Simulation summary

According to r2SCAN+rVV10, CPO2NF2 (space group I-4) has an electron density of states mass of 9.3 m_e, an effective density of conduction states at 300 K of 7.2e+20 per cm³, a distance to the next conduction band of 0.00 eV, a hole mass of 19 m_e, a hole density of states mass of 17 m_e and an effective density of valence states at 300 K of 1.8e+21 per cm³. At the r2SCAN+U+rVV10 level, the cesium lead iron chloride Cs2PbFeCl6 (space group Immm) shows an electron density of states mass of 2.9 m_e, an effective density of conduction states at 300 K of 1.2e+20 per cm³, a distance to the next conduction band of its spin of 0.17 eV, a hole mass of 22 m_e, a hole density of states mass of 9.4 m_e and an effective density of valence states at 300 K of 7.3e+20 per cm³. At the r2SCAN+rVV10 level, C13H9BF2N2S (space group Cc) shows an electron density of states mass of 4.8 m_e, an effective density of conduction states at 300 K of 2.6e+20 per cm³, a distance to the next conduction band of 0.18 eV, a hole mass of 9.1 m_e, a hole density of states mass of 9.6 m_e and an effective density of valence states at 300 K of 7.5e+20 per cm³. According to r2SCAN+rVV10, Cs5H3I2 (space group C2/m) has an electron density of states mass of 1.6 m_e, an effective density of conduction states at 300 K of 5.1e+19 per cm³, a distance to the next conduction band of 0.11 eV, a hole mass of 5.8 m_e, a hole density of states mass of 6.2 m_e and an effective density of valence states at 300 K of 3.9e+20 per cm³. According to r2SCAN+rVV10, Cs6BrF5 (space group C2/m) has an electron density of states mass of 0.41 m_e, an effective density of conduction states at 300 K of 6.7e+18 per cm³, a distance to the next conduction band of 1.00 eV, a hole mass of 2.1 m_e, a hole density of states mass of 13 m_e and an effective density of valence states at 300 K of 1.2e+21 per cm³. At the r2SCAN+rVV10 level, CsCaSb (space group P4/nmm) shows an electron density of states mass of 0.54 m_e, an effective density of conduction states at 300 K of 9.8e+18 per cm³, a distance to the next conduction band of 0.15 eV, a hole mass of 3.3 m_e, a hole density of states mass of 8.9 m_e and an effective density of valence states at 300 K of 6.6e+20 per cm³. According to r2SCAN+rVV10, LiInSn2Cl6 (space group R3) has an electron density of states mass of 3.3 m_e, an effective density of conduction states at 300 K of 1.5e+20 per cm³, a distance to the next conduction band of 0.01 eV, a hole mass of 0.76 m_e, a hole density of states mass of 0.73 m_e and an effective density of valence states at 300 K of 1.6e+19 per cm³. According to DFT (r2SCAN), BaCa2Si3O9 (space group P-1) has an electron density of states mass of 0.46 m_e, an effective density of conduction states at 300 K of 7.8e+18 per cm³, a distance to the next conduction band of 1.02 eV, a hole mass of 4.2 m_e, a hole density of states mass of 11 m_e and an effective density of valence states at 300 K of 9.4e+20 per cm³. According to r2SCAN+rVV10, the barium manganese sulfide Ba2MnS3 (space group Pnma) has an electron density of states mass of 0.63 m_e, an effective density of conduction states at 300 K of 1.2e+19 per cm³, a distance to the next conduction band of its spin of 0.13 eV, a hole mass of 4.9 m_e, a hole density of states mass of 4.3 m_e and an effective density of valence states at 300 K of 2.2e+20 per cm³. According to DFT (r2SCAN), CsV(PO4)2 (space group C2/m) has an electron density of states mass of 3.8 m_e, an effective density of conduction states at 300 K of 1.9e+20 per cm³, a distance to the next conduction band of 0.09 eV, a hole mass of 4.0 m_e, a hole density of states mass of 5.7 m_e and an effective density of valence states at 300 K of 3.4e+20 per cm³. At the r2SCAN+rVV10 level, Sr4PS2Cl (space group I4/mmm) shows an electron density of states mass of 0.70 m_e, an effective density of conduction states at 300 K of 1.5e+19 per cm³, a distance to the next conduction band of 0.00 eV, a hole mass of 0.65 m_e, a hole density of states mass of 1.1 m_e and an effective density of valence states at 300 K of 2.9e+19 per cm³. At the DFT (r2SCAN) level, the barium palladium oxide BaPdO3 (space group P6_3/mmc) shows an electron density of states mass of 4.1 m_e, an effective density of conduction states at 300 K of 2.1e+20 per cm³, a distance to the next conduction band of 0.01 eV, a hole mass of 3.6 m_e, a hole density of states mass of 11 m_e and an effective density of valence states at 300 K of 9.6e+20 per cm³.